crystal	space group	case	method	remark	shortest Co–Co distance [Å]	shortest Co–Si distance [Å]	shortest Si–Si distance [Å]
cubic cobalt disilicide (CoSi2)	Fm-3m	randomly distributed Si vacancies, 12.1 per 100 lattice sites, or 18% of the Si sites, begun with parallel moments	GGA-PBEsol	the lattice partly rebuilt itself on relaxing; a cell changed shape, which a film might not allow; not fully relaxed	2.39	2.10	2.35